Calculated properties

| Crystal | Space group | Method | Volume [Å³ per atom] |
|---|---|---|---|
| ordered W0.25Mo0.75 | Immm | HSE06 | 15.5 |
| CuAu-ordered Al0.5Ga0.5N | P-4m2 | PBEsol | 10.9 |